{"formula": "otherwise clean Si(001)-2×1, strained by −3.0% in its plane", "case": "reaction BH2* → BH* + H* (decomposition of an adsorbed fragment; the group's H moves to a surface Si atom that is three or more bonds from its site, and its B atom bonds to a surface Si atom that is two bonds from its site) at the two atoms of one dimer (Si-BH2 and Si-H), 2.22 nm² cell", "xc": "transition-state theory on RPBE//r²SCAN+rVV10", "remark": "r2SCAN+rVV10 missed its lab check on barriers; a state with two lone dangling bonds may have a lower, spin-polarized form; the surface rearranged as it relaxed", "lg(k/s⁻¹) at 400 °C": 1.4, "lg(k/s⁻¹) at 600 °C": 4.2, "lg(k/s⁻¹) at 800 °C": 6.0, "lg(k/s⁻¹) at 1000 °C": 7.2}